[r²SCAN] Al5O3N3 (space group Pmm2): shear modulus = 71 GPa, Young's modulus = 180 GPa
[r2SCAN+U] orthorhombic BiFeO4 (space group Pmc2_1): shear modulus = 42 GPa, Young's modulus = 104 GPa
[r²SCAN] monoclinic CuRu2Cl6 (space group Cm): shear modulus = 19 GPa, Young's modulus = 49 GPa
[r2SCAN+U+rVV10] Cu13O7 (space group C2/m): shear modulus = 7 GPa, Young's modulus = 20 GPa
[r²SCAN] tetragonal Pd5ZnSe (space group P4/mmm): shear modulus = 52 GPa, Young's modulus = 140 GPa
[r²SCAN] rhombohedral Pb4Ir3WO14 (space group R-3m): shear modulus = 84 GPa, Young's modulus = 214 GPa
[r²SCAN] orthorhombic CsNaSbClF6 (space group Cmc2_1): shear modulus = 15 GPa, Young's modulus = 37 GPa
[r²SCAN] orthorhombic CuTiVS4 (space group Pmma): shear modulus = 40 GPa, Young's modulus = 106 GPa
[r2SCAN+rVV10] cubic Ac3SbTe3 (space group P2_13): shear modulus = 31 GPa, Young's modulus = 77 GPa
[r2SCAN+rVV10] rhombohedral tin sesquioxide (space group R-3): shear modulus = 24 GPa, Young's modulus = 59 GPa
[r²SCAN] rhombohedral CdZnSn2O6 (space group R-3): shear modulus = 35 GPa, Young's modulus = 98 GPa
[r²SCAN] trigonal Lu3Hf2TiC4 (space group P-3m1): shear modulus = 88 GPa, Young's modulus = 214 GPa
[r2SCAN+rVV10] TaNb2Sn (space group P4/nmm): shear modulus = 46 GPa, Young's modulus = 125 GPa
[r²SCAN] cubic NiPtAl2 (space group Fm-3m): shear modulus = 55 GPa, Young's modulus = 150 GPa
[r2SCAN+rVV10] orthorhombic ZnAl8As6Se4 (space group C222): shear modulus = 37 GPa, Young's modulus = 92 GPa
[r2SCAN+rVV10] Pm2Cd3F12 (space group P-3): shear modulus = 45 GPa, Young's modulus = 119 GPa
[r²SCAN] orthorhombic Fe2AlGeSi (space group Pmma): shear modulus = 97 GPa, Young's modulus = 232 GPa
[r²SCAN] cubic Ca3Zn3W2O12 (space group Ia-3d): shear modulus = 61 GPa, Young's modulus = 157 GPa
[GGA-PBEsol] orthorhombic Ti3NbN5 (space group Cmcm): shear modulus = 172 GPa, Young's modulus = 424 GPa
[r2SCAN+rVV10] 2H-tantalum ditelluride: shear modulus = 22 GPa, Young's modulus = 55 GPa
[r²SCAN] NiBe3 (space group Fm-3m): shear modulus = 88 GPa, Young's modulus = 222 GPa
[r²SCAN] monoclinic CaLaLuHfO6 (space group Pc): shear modulus = 83 GPa, Young's modulus = 213 GPa
[r²SCAN] tetragonal Ca5Au2Sb (space group I4/mcm): shear modulus = 20 GPa, Young's modulus = 50 GPa
[r²SCAN] CsIr2Ge2 (space group I4/mmm): shear modulus = 26 GPa, Young's modulus = 66 GPa